Simulation summary

Within DFT-PBEsol, a neutral Ti vacancy in YTiPt6 in P4/mmm (32-atom cell, from the pure elements) is found to have a formation energy of 4.67 eV.
Within DFT (r2SCAN), the (100) ordered Mg2In2.5Ga0.5 surface in P-1 (film thickness 10.2 Å) is found to have a surface energy of 0.59 J/m2.
ordered Sr1.5Ca0.5Al2O5 in P1 was studied in N12 (remark: doubtful: it includes the strain energy of another functional's geometry), where its formation energy equals -2.92 eV/atom.
Al_Pt^{0} (4-fold site) in Sr2Pt3PdAl4 in P-4m2 (simulation box of 30 atoms) was studied in hybrid DFT (HSE06), where its density of states within about 0.4 eV of the Fermi level equals 0.405 states/eV per atom.